Computed values

We ran detailed balance with unit sticking on optB88-vdW//rev-vdW-DF2 on RuF4 adsorbed on Ru(0001) (remark: the same calculation in rev-vdW-DF2 missed its lab check on binding energies; some starts fell apart, so it may be short-lived) and found that its log10 of the desorption rate constant in s⁻¹ at 200 °C is -25.6, its log10 of the desorption rate constant in s⁻¹ at 300 °C is -18.0 and its log10 of the desorption rate constant in s⁻¹ at 400 °C is -12.7.
When SiI2 adsorbed on Si-terminated tetragonal MoSi2(112) is calculated with detailed balance with unit sticking on RPBE//rev-vdW-DF2 (remark: the same calculation in rev-vdW-DF2 missed its lab check on binding energies; a pose with a barely broken bond is lower; some starts fell apart, so it may be short-lived), the log10 of the desorption rate constant in s⁻¹ at 200 °C is 2.7, the log10 of the desorption rate constant in s⁻¹ at 300 °C is 5.2 and the log10 of the desorption rate constant in s⁻¹ at 400 °C is 7.0.
We ran detailed balance with unit sticking on r2SCAN+rVV10//rev-vdW-DF2 on NHNH(ads) on Ni(111) (remark: the same calculation in rev-vdW-DF2 missed its lab check on binding energies) and found that its log10 of the desorption rate constant in s⁻¹ at 200 °C is -6.2, its log10 of the desorption rate constant in s⁻¹ at 300 °C is -2.1 and its log10 of the desorption rate constant in s⁻¹ at 400 °C is 0.7.
When CH2NH adsorbed on Al/Ir-terminated IrAl(110) is calculated with detailed balance with unit sticking on optB88-vdW//rev-vdW-DF2 (remark: the same calculation in rev-vdW-DF2 missed its lab check on binding energies), the log10 of the desorption rate constant in s⁻¹ at 200 °C is 1.9, the log10 of the desorption rate constant in s⁻¹ at 300 °C is 4.7 and the log10 of the desorption rate constant in s⁻¹ at 400 °C is 6.7.